DFT results

| Formula | Symmetry | Method | Remark | Result |
|---|---|---|---|---|
| cubic Ni2In | Fd-3m | DFT (PBEsol) | - | DOS within ~0.2 eV of E_F 1.277 states/eV per atom; Hill-averaged shear modulus G_H 34.89 GPa; VRH Young's modulus 97.49 GPa; stiffness matrix element C11 199.1 GPa; stiffness matrix element C12 136.8 GPa; stiffness matrix element C44 37.64 GPa |
| monoclinic Ta2Se3 | P2_1/m | PET-OMat-S (machine-learned potential) | without LO-TO splitting | highest-frequency Γ mode without LO–TO splitting 275 cm⁻¹ |